{"compound": "Mo(111) slab with a CH3O adsorbate layer", "system": "surface cell area 1.2 nm²", "method": "r2SCAN+rVV10//rev-vdW-DF2", "average formation energy per adsorbate at a coverage of 0.8 nm⁻², relative to gas-phase CH4, H2O and H2 [eV]": -0.34, "average formation energy per adsorbate at a coverage of 3.3 nm⁻², relative to gas-phase CH4, H2O and H2 [eV]": -0.40, "average formation energy per adsorbate at a coverage of 5.8 nm⁻², relative to gas-phase CH4, H2O and H2 [eV]": -0.43, "average formation energy per adsorbate at a coverage of 6.7 nm⁻², relative to gas-phase CH4, H2O and H2 [eV]": -0.42, "average formation energy per adsorbate at a coverage of 8.3 nm⁻², relative to gas-phase CH4, H2O and H2 [eV]": -0.32, "average formation energy per adsorbate at a coverage of 10.0 nm⁻², relative to gas-phase CH4, H2O and H2 [eV]": -0.10}
{"compound": "gaseous RuOI", "system": "name: iodooxoruthenium", "method": "ωB97M-V//ωB97X-D3(BJ)", "Ru 4d AO contribution to the excess-electron MO (optimized anion) [%]": 39, "Ru 5s AO contribution to the excess-electron MO (optimized anion) [%]": 35, "O 2p AO contribution to the excess-electron MO (optimized anion) [%]": 22, "r.m.s. radius of the attached electron's orbital in the geometry-optimised anion [Å]": 1.6}
{"compound": "the gas-phase ion-pair formation e⁻ + SiHMe → SiMe⁺ + H⁻ + e⁻", "method": "B2GP-PLYP-D3(BJ)//ωB97X-D3(BJ)", "remark": "not checked against measurements", "Eth (thermochemical, 0 K) [eV]": 9.57}
{"compound": "amorphous Ga2O3", "system": "Ga atom (with a share of the trapped electrons; neighbours O at 1.87, 1.87 and 1.88 Å; nearest metal Ga at 2.36 Å; 4.85 Å from the defect) at an O vacancy holding one H (charge -1; as H on metal; the missing O was bonded to 3 Ga; nearest metals Ga at 1.6 Å, Ga at 1.9 Å, Ga at 2.4 Å, Ga at 3.2 Å and Ga at 3.5 Å)", "method": "HSE06 ΔSCF on r2SCAN geometries", "remark": "not checked against measurements; a learned potential made the glass; metals trap two of the electrons, and in HSE06 such forms are almost never as stable as charge +1; without the cell's charged background, about 0.2 eV higher per unit of positive charge", "Ga 2p XPS binding energy shift vs. the mean over Ga atoms in the defect-free film [eV]": -0.68}
{"compound": "COH* → OH* + C* on O-precovered Ru(0001) (9.8 O/nm²)", "system": "surface cell area 1.02 nm²", "method": "harmonic transition-state theory on RPBE//rev-vdW-DF2", "remark": "the barrier may be too high, as the path starts above the reactants' lowest state", "log10 k_fwd (s⁻¹) at 200 °C": -11.4, "log10 k_fwd (s⁻¹) at 300 °C": -7.1, "log10 k_fwd (s⁻¹) at 400 °C": -4.1, "log10 of the reverse reaction rate per site in s⁻¹ at unit coverages and 300 °C": 3.9}
{"compound": "Co-doped polar orthorhombic ZrO2 (Pca2₁) with Co on 6.25% of cation sites and charge-compensating vacancies on 3.12% of O sites", "system": "zero stress, single Zr30Co2O62 SQS, homogeneous polarization switching via the tetragonal phase", "method": "LDA", "remark": "not checked against measurements", "ΔE(reversed − initial), same dopant site occupancy [meV per formula unit]": 13.7, "½ΔP on switching, c-axis component [μC/cm2]": 47.2}
{"compound": "rock-salt TiC", "space_group": "Fm-3m", "system": "Si on C's site", "method": "RPBE", "remark": "not checked against measurements", "relaxation volume [Å^3]": 11.5, "strain derivative of the formation energy under tensile biaxial strain in the (001) plane [meV/%]": -258, "strain derivative of the defect formation energy under uniaxial tension along [100] [meV/%]": -103}
{"compound": "a shorted capacitor of monoclinic (P21/c) Hf0.5Zr0.5O2 (001) between Ru(0001) electrodes", "system": "8 cation planes thick, ordered alloy, clamped to the polar phase's lattice, twofold axis a along the polar phase's long axis, hcp Ru strained to fit the film, abrupt single-domain model", "method": "LDA on r2SCAN+rVV10 geometries", "remark": "the same calculation in HSE06 missed its lab check; the electrode is strained by up to 5.9%", "electron injection barrier (average of top and bottom contacts) [eV]": 0.98, "EF − E_VBM (mean of both interfaces) [eV]": 2.75}
{"compound": "indium gallium oxide (amorphous, 1 In per 5 Ga)", "system": "In atom (with a share of the trapped electrons; neighbours O at 2.18, 2.18, 2.45 and 2.53 Å; nearest metal Ga at 2.67 Å; 3.57 Å from the defect) at interstitial H (charge -1; as a hydroxyl; nearest metals Ga at 2.5 Å, Ga at 2.5 Å, Ga at 2.7 Å, Ga at 3.0 Å and Ga at 3.1 Å)", "method": "r2SCAN", "remark": "such values missed their lab check, which had only other elements; a learned potential made the glass; metals trap two of the electrons, and in HSE06 such forms are almost never as stable as charge +1; includes a lasting rearrangement of the glass; the sign means little, as η is near 1", "¹¹⁵In quadrupole coupling C_Q (eQV_zz/h) [MHz]": -306, "quadrupole asymmetry parameter η": 0.93}
{"compound": "pristine (100) surface of TiN", "system": "reaction Mo(cht)(CO)3 → C10H7MoO3* + H* (by C-H scission, on the surface's metal atoms; Mo(cht)(CO)3 = tricarbonyl(cycloheptatriene)molybdenum) at a full inhibitor layer of butylphosphonic acid (bound by BuPO3H2 → PC4H10O3* + ½ H2; 5.6 per nm²), less one molecule per cell,, 1.78 nm² supercell", "method": "rev-vdW-DF2//r2SCAN+rVV10", "remark": "not checked against measurements; from a constrained structure, not a true saddle", "ETS − E(separated reactants) [eV]": 4.16, "shift of the transition-state energy by the inhibitor, inhibited less uninhibited surface, each at its best site [eV]": 4.32}
{"compound": "gaseous InMe(NiPr2)⁺", "system": "singlet, cation of: (diisopropylamido)(methyl)indium", "method": "ωB97X-D3(BJ)", "Hirshfeld partial charge on indium [e]": 0.78, "Hirshfeld fragment charge of the CH3 ligand [e]": 0.02, "Hirshfeld charge on the diisopropylamido ligand [e]": 0.20}
{"compound": "gas-phase reaction Al(N(CH3)2)2(CH3O) → Al(N(CH3)2)2 + CH3O", "method": "r2SCAN+rVV10//PBE0-D3(BJ)", "remark": "not checked against measurements", "enthalpy change for the reaction at 298 K [kJ/mol]": 447.9}
{"compound": "zincite (ZnO)", "system": "phosphorus-on-zinc substitution (PZn), charge +3, C3v symmetry, local vibrational mode: the 2nd highest of 3 found about its light atoms, mainly a stretch of O-P", "method": "r2SCAN", "remark": "its lab check passed, but had no case like this; further local modes may be missing", "change in harmonic vibrational frequency on ¹⁸O labelling of one ¹⁶O lying 1.57 Å from the P of the defect [cm-1]": -14.7}
{"compound": "indium gallium oxide (amorphous, 2 In per 1 Ga)", "system": "O atom (bonded to 4 In; 3.14 Å from the defect) at an O vacancy (charge 0; the missing O was bonded to 2 In and 1 Ga; nearest metals In at 1.7 Å, In at 1.7 Å, Ga at 2.6 Å, Ga at 3.1 Å and Ga at 3.3 Å)", "method": "r2SCAN", "remark": "such values missed their lab check; a learned potential made the glass; it may ionize in a larger cell", "¹⁷O quadrupolar coupling constant C_Q [MHz]": 2.61, "quadrupole asymmetry parameter η": 0.78}
{"compound": "gas-phase reaction SiCl(CH3)3 + SiH(OSiH3)3 → Si(CH3)3(Si(OSiH3)3) + HCl", "system": "second reactant: a molecular model of a hydride; surface modeled: silica", "method": "ωB97X-D3(BJ)", "Si-Si distance (new bond in the first product) [Å]": 2.32, "Si-Si Mayer bond order (new bond in the first product)": 0.89, "Hirshfeld partial charge on Si at the reaction center of the first product [e]": 0.30, "new H–Cl bond length in the second product [Å]": 1.28, "Mayer bond order between the newly bonded H and Cl atoms in the second product": 0.99}
{"compound": "gas-phase dissociative electron attachment e⁻ + MoMe2 → MoMe + CH3⁻", "method": "ωB97M-V//ωB97X-D3(BJ)", "remark": "not checked against measurements", "Eth (thermochemical, 0 K) [eV]": 2.30}
{"compound": "OsAl", "space_group": "Pm-3m", "system": "chlorine diffusing interstitially", "method": "PBEsol + harmonic transition-state theory on rescaled r2SCAN geometries and vibrations", "remark": "not checked against measurements; the small cell strains the saddle, raising its energy; the barrier differs much at the rougher settings that chose the path; most of the impurity would be trapped at vacancies, so a measured diffusivity would be lower", "base-10 logarithm of the diffusivity D (m²/s) at 100 °C": -19.9, "base-10 logarithm of the diffusivity D (m²/s) at 400 °C": -13.8, "base-10 logarithm of the diffusivity D (m²/s) at 800 °C": -11.1, "activation energy for diffusion from the Arrhenius slope at 400 °C [eV]": 1.00, "log10 D0 (D0 in m²/s, T = 400 °C)": -6.4}
{"compound": "substitutional Na on the Ti site in amorphous TiN", "system": "mean of the per-site values", "method": "PBEsol on r2SCAN geometries", "remark": "not checked against measurements; a learned potential made the glass; some hops differ from the host atom's; sites were chosen for an easy hop of the host's atom", "energy gained on bringing a Ti vacancy from far away to a neighbouring site [eV]": 0.13, "activation energy of the vacancy hop relative to that of Ti itself (difference in barriers minus vacancy binding) [eV]": -1.09}
{"compound": "wet-etch step in which aqueous F⁻ breaks the Si-O bond of the SiO2 cluster model Si(OH)3-OSiH3", "system": "associative pathway, 4 additional explicit waters, etchant concentration 1 mol/L", "method": "ωB97M-V/SMD//B3LYP-D4", "remark": "this method missed its lab check", "largest free energy barrier at 25 °C measured from the reactants or any preceding minimum [kJ/mol]": 55.7, "log10 of the pseudo-first-order Eyring rate constant per bond in s⁻¹ at 25 °C and 1 mol/L etchant": 3.0, "base-10 logarithm of the second-order rate constant per bond in L/(mol·s) from the Eyring equation at 25 °C and infinite dilution": 3.0}
{"compound": "gas-phase dissociation GaF3(py)⁺ (in loosely held pieces) → GaF3⁺ + pyridine", "system": "py: pyridine", "method": "ωB97M-V//ωB97X-D3(BJ)", "remark": "not checked against measurements", "ΔE of dissociation at 0 K [eV]": 4.99}
{"compound": "second transition state in the aqueous cleavage of the Si-O bond of Si(OH)2F-OSiH3 (a cluster model of SiO2) by HF with H3PO4", "system": "3 further explicit waters, etchant at 1 mol/L, its parts already together, associative path; at this point: H transfer", "method": "B3LYP-D4/C-PCM", "Si–O distance to the leaving group [Å]": 1.835, "magnitude of the imaginary vibrational frequency [cm-1]": 462}
{"compound": "low-density amorphous InGaZnO4 (4.75 g/cm³)", "system": "O atom (bonded to 2 Ga and 1 Zn; 3.97 Å from the defect) at interstitial H (charge -1; as H on metal; nearest metals In at 1.9 Å, In at 2.1 Å, In at 2.8 Å, In at 2.8 Å and Zn at 2.9 Å)", "method": "r2SCAN", "remark": "such values missed their lab check; a learned potential made the glass; the structure isn't a minimum in HSE06; usually not the lowest form at this charge", "¹⁷O quadrupolar coupling constant C_Q [MHz]": 5.39, "quadrupole asymmetry parameter η": 0.49}
{"compound": "the gas-phase dissociative electron attachment e⁻ + MoCl2(CO) → MoCl2⁻ + CO", "method": "CCSD(T)//ωB97X-D3(BJ)", "remark": "not checked against measurements; a ground state's spin is unsure", "Eth (thermochemical, 0 K) [eV]": -1.48}
{"compound": "O vacancy plus added NH near the interface between amorphous SiO2 and the amorphous InGaZnO4 beneath it", "system": "3.3 Å into the a-InGaZnO4 from interface 1", "method": "HSE06", "remark": "one site in one model; the passivant doesn't stay bonded at the defect", "spin-only total magnetic moment of the supercell, charge state +4 [μB]": 2, "Hirshfeld spin population of the most spin-polarized atom, N, charge state +4 [μB]": 1.04}
{"compound": "the reaction Ta(NH)Br4* → TaBr4* + NH* on N-terminated ε-TaN(10-11)", "method": "harmonic transition-state theory on r2SCAN+rVV10//rev-vdW-DF2", "remark": "the same calculation in rev-vdW-DF2 missed its lab check on barriers; the barrier may be too low, as DFT didn't follow the whole path", "log10 k_fwd (s⁻¹) at 200 °C": 0.4, "log10 k_fwd (s⁻¹) at 300 °C": 2.5, "log10 k_fwd (s⁻¹) at 400 °C": 3.9, "log10 of the reverse reaction rate per site in s⁻¹ at unit coverages and 300 °C": -2.7}
{"compound": "[As(OH)3](aq) + C2H4O2(aq) = [As(C2H3O2)(OH)2](aq) + H2O", "system": "ligand, in any protonation state: acetate", "method": "ωB97M-V/SMD//B3LYP-D4 with 12 explicit outer waters plus a DLPNO-CCSD(T) correction found without them", "remark": "not checked against measurements, and ωB97M-V/SMD's mean absolute error on binding constants is 1.8 log units; a structure keeps a stray imaginary mode", "log10 equilibrium constant (25 °C)": -0.5}
{"compound": "Si₂N dangling-bond center near the Si(001)–Si2N2O interface after H addition", "system": "3.2 Å into the a-Si2N2O from interface 2", "method": "r2SCAN", "remark": "one site in one model; a lower structure may be missing; not checked against measurements", "ΔE_rxn for passivation (ref. molecular H2, EF at Si midgap, neg. = exothermic) [eV]": -1.98}
{"compound": "the reaction Ta(CH3)3Cl2* + Al* → Ta(CH3)3Cl* + AlCl* on Al-terminated Al3Ta(110)", "method": "RPBE//rev-vdW-DF2", "remark": "this method puts whole depositions too far uphill; an adsorbed state has a lower form, perhaps behind a barrier", "ΔE_rxn (species adsorbed separately) [eV]": -0.78}
{"compound": "wurtzite AlN with oxygen substituted on 6.25% of anion sites and a compensating cation-vacancy concentration of 2.08% of cation sites", "system": "(0001) film, ε_biaxial = +3%, Al47N45O3 per cell", "method": "LDA", "remark": "not checked against measurements", "static dielectric tensor component ε11 = ε22 at constant strain (3 ∥ c)": 8.34, "εzz (static, z ∥ c) at constant strain": 10.93}
{"compound": "Mn adatom on substrate-free graphene with a V2 (divacancy) defect", "system": "at its final position after adsorption", "method": "r2SCAN+rVV10", "QTAIM charge of Mn [e]": 1.24, "atomic moment of manganese by Hirshfeld analysis [μB]": 3.40, "total magnetisation [μB]": 3, "nearest-neighbour Mn–C distance [Å]": 1.99}
{"compound": "gaseous SiCl3(NiPr2)", "system": "name: trichloro(diisopropylamino)silane", "method": "ωB97X-D3(BJ)", "E_ZPE [eV]": 5.536}
{"compound": "bare Cu(100)", "system": "ordered monolayer of the alkyne C6H10 (R-C≡CH → RCC* + ½ H2, R = butyl)", "method": "BEEF-vdW on rev-vdW-DF2 geometries", "remark": "this kind of calculation missed its lab check", "surface density that minimises the energy per adsorbed molecule (3.94, 4.51 and 5.26 compared) [molecules/nm²]": 4.51}